Formula & Space group & Case & Method & Result \\
\hline
sapphire (alumina) & - & gallium incorporated on the aluminum sublattice complexed with carbon incorporated on the oxygen sublattice, charge state 0, total spin 1, approximate point group C1 & HSE & net spin on all the Al atoms 0.17 electrons; net spin on all the C atoms 1.43 electrons; net spin on all the Ga atoms 0.03 electrons; net spin on all the O atoms 0.38 electrons \\
wurtzite AlN & P63mc & Sc on Al's site next to a vacancy of N, charge 0, spin 1/2, about Cs symmetry & PBEsol on HSE06 geometries & net spin on all the Al atoms 0.44 electrons; net spin on all the N atoms 0.22 electrons; net spin on all the Sc atoms 0.34 electrons \\